Rb₃TaTeSePo₂ in #8
functional: r2SCAN+D3(BJ)-ATM
mean electronic dielectric constant ε∞: 4.658
directionally averaged long-wavelength refractive index: 2.158

Li₂SrSnTeSe₃ in #8
functional: r2SCAN+D3(BJ)-ATM
mean electronic dielectric constant ε∞: 5.739
directionally averaged long-wavelength refractive index: 2.396

KLiSnS₂ in #12
functional: r²SCAN
mean electronic dielectric constant ε∞: 4.294
directionally averaged long-wavelength refractive index: 2.072

Pb₂CdS₃ in #71, +1.5% isotropic strain within the (001) plane
functional: GGA-PBEsol
remark: doubtful
mean electronic dielectric constant ε∞: 14.30
directionally averaged long-wavelength refractive index: 3.782

CsKAg2Te2 in P-3m1, on the lattice of CsKNa2Te2
functional: GGA-PBEsol
remark: doubtful
mean electronic dielectric constant ε∞: 7.710
directionally averaged long-wavelength refractive index: 2.777

KAg₃SnSe₄ in #215
functional: GAM
remark: doubtful
mean electronic dielectric constant ε∞: 4.907
directionally averaged long-wavelength refractive index: 2.215

CdInGaSe₂Te₂ in #5, uniaxial strain ∥ [001]: +1.2%
functional: GGA-PBEsol
remark: doubtful
mean electronic dielectric constant ε∞: 9.009
directionally averaged long-wavelength refractive index: 3.001

TiO2 in Pmn21, on the lattice of HfO2
functional: GGA-PBEsol
mean electronic dielectric constant ε∞: 8.136
directionally averaged long-wavelength refractive index: 2.852
experimental value: unstrained TiO2 (phase not stated): refractive index = 2.555 (single crystal, at 690.7 nm, 298 K); unstrained TiO2 (rutile, P42/mnm): electronic permittivity = 7.37 (weighted mean over directions)

Ba₂NF in #166, +2.4% isotropic strain within the (0001) plane
functional: r2SCAN+D4
remark: doubtful
mean electronic dielectric constant ε∞: 4.875
directionally averaged long-wavelength refractive index: 2.208

ZnGeO3 in C2/c
functional: GGA-PBEsol
mean electronic dielectric constant ε∞: 4.183
directionally averaged long-wavelength refractive index: 2.045

SrAl₂C₂ in #164
functional: GGA-PBEsol
remark: doubtful
mean electronic dielectric constant ε∞: 10.35
directionally averaged long-wavelength refractive index: 3.217

NaBeAs in #129
functional: GGA-PBEsol
mean electronic dielectric constant ε∞: 8.415
directionally averaged long-wavelength refractive index: 2.901